* Ru/a-HfO$_{2}$/Ru junction with (0001)-oriented electrodes, Ru atom (bonded to 9 Ru at 2.59 to 2.73 Å and 2 Hf at 3.15 to 3.27 Å; 2.2 Å from the defect's centre; in the electrode's outer plane) at an O vacancy (2.2 Å into the amorphous HfO2 from the electrode's outer plane) in a stack: LAK ΔSCF on r²SCAN geometries (remark: atoms' shifts narrowly missed their lab check; one small model of the interface; the stack has a lower, rebuilt form; includes a wider rearrangement of the stack) Ru 3d binding-energy shift from gaseous RuO$_{4}$ (Fermi-level reference for the solid, vacuum-level reference for the gas) -15.71 eV, ΔBE of Ru 3d (reference: mean line inside the electrode, defect absent) -0.46 eV
* Ru(0001)/a-SiO$_{2}$/Ru(0001) stack with 1.1 extra O atoms per nm², Ru atom (bonded to 9 Ru at 2.55 to 2.75 Å; in the electrode's outer plane) in a stack: LAK ΔSCF on r²SCAN geometries (remark: atoms' shifts narrowly missed their lab check; one small model of the interface) Ru 3d binding-energy shift from gaseous RuO$_{4}$ (Fermi-level reference for the solid, vacuum-level reference for the gas) -15.70 eV, Ru 3d binding energy shift relative to the average peak position in the electrode interior -0.47 eV